Simulation summary

nickel (Ni) (Fm-3m, No. 225), H in an interstitial position, ferromagnetic state, most favorable site, H–Ni coordination number 6 by RPBE -> minimum H-Ni distance 1.81 angstrom, H offset from the nearest ideal Ni position 1.78 angstrom